Computed values

crystal & space group & case & functional & remark & density of states within about 0.4 eV of the Fermi level [states/eV per atom] \\
\hline
HfAuAg & P4/nmm & - & HSE06 & - & 0.343 \\
monoclinic TiAl7 & C2/m, No. 12 & Nb dopant on a Ti site, substitution level 1/9 & PBEsol & doubtful & 0.499 \\